Simulation summary

[PBEsol ΔSCF on r2SCAN+rVV10 geometries] adsorbate-free Ge(100) with buckled Ge-Ge dimers in a p(2×2) arrangement, surface Ge atom (bonded to 3 Ge, and to Cl of the adsorbate; 0.5 Å below the adsorbate-free surface's top heavy atom) beside the adsorbed product of the step MoO2Cl2 → MoO2Cl* + Cl*, areal coverage of 0.78 per square nanometer (remark: its lab check passed, but had no case like this; a 3p hole stands in for the 3d one; the product may have lower forms): Ge 3d5/2 XPS binding energy referred to the vacuum level of the surface before adsorption and calibrated to a single measured peak = 34.23 eV, Ge 3d5/2 BE shift from the substrate signal = 0.41 eV
[HSE06 ΔSCF on r2SCAN+rVV10 geometries] (100)-oriented Si0.5Ge0.5 with a bare surface (tilted dimers, p(2×2) superstructure), surface Ge atom (bonded to 3 Si, and to Al of the adsorbate; 0.3 Å below the adsorbate-free surface's top heavy atom) beside reacted AlEt3 (split into C4H10Al (on Ge) and C2H5 (on Si)), areal coverage of 0.82 per square nanometer (remark: its lab check passed, but had no case like this; one random arrangement of the alloy; a 3p hole stands in for the 3d one; other products may be lower): Ge 3d5/2 XPS binding energy referred to the vacuum level of the surface before adsorption and calibrated to a single measured peak = 33.79 eV, Ge 3d5/2 BE shift from the substrate signal = -0.15 eV